Computed values

r²SCAN with HSE06's opening predicts that an a-SiO2/largely crystalline HfO2 stack with a dipole layer of 75% Ti/25% Sr oxide (remark: a learned potential made the glass) has a computed electronic band gap of the slab model of 4.194 eV.

r²SCAN+rVV10 gives a hexagonal ZnO(0001)A/cubic BAs(111)B stack a work of interfacial separation of 3.50 J m⁻², a shortest interatomic distance across the interface of 1.40 Å and an interface dipole (ID) of -1.07 eV.